First-principles data

Formula	Symmetry	Case	Theory	Remark	Result
CoNi$_{5}$	P-62m	-	HSE06 hybrid DFT	-	calculated bandgap energy 0.00 eV
Ce$_{2}$N$_{2}$Se	P-3m1	-1% biaxial strain in the (0001) plane	PET-OMat-S (machine-learned potential)	without LO-TO splitting	highest optical phonon frequency at Γ 440 cm^-1
IrPdCuAl	F-43m	-	LDA (VWN)	-	calculated bandgap energy 0.00 eV
SnCSi	Imm2	+1.2% biaxial strain in the (001) plane	CHGNet 0.3.0 (machine-learned potential)	-	min. optical phonon freq. at Γ (imag. as negative) 75.54 cm^-1